Calculated properties

When the reaction 2 AlH3(N(CH3)3)(g) + MoO2Cl2(g) → Mo(s) + 2 AlCl(g) + N(CH3)3(g) + HCN(g) + 2 CO(g) + 7 H2(g) is calculated with r²SCAN+rVV10//rev-vdW-DF2 (remark: this method missed its lab check, putting depositions too far uphill), the ZPE-uncorrected reaction energy (electronic energies only) is 8.69 eV, the reaction free energy at 200 °C with each gas at 1 bar is 1.11 eV, the reaction free energy at 300 °C with each gas at 1 bar is -0.22 eV and the reaction free energy at 400 °C with each gas at 1 bar is -1.57 eV.
We ran HSE06 on a vacant N site in beta-silicon nitride (lowest formation energy configuration for each q) (remark: its two charges lie on unlike sites or axes; not checked against measurements) and found that its ε(-/0) − E_v is 3.00 eV, its pressure dependence of the (0/-1) level above E_V, d(E_T − E_V)/dP is -4 meV/GPa and its rate of change with pressure of E_C − E_T for the (0/-1) level is 18 meV/GPa.